Calculated properties

| formula | space group | functional | remark | excess enthalpy over a mechanical mixture of P-43m Ba<sub>4</sub>O<sub>3</sub> and P-43m Sr<sub>4</sub>O<sub>3</sub> [meV per atom] |
|---|---|---|---|---|
| barium strontium oxide (Ba<sub>3</sub>SrO<sub>3</sub>) | R3m, rhombohedral | WC | doubtful: it includes the strain energy of another functional's geometry | 5.275 |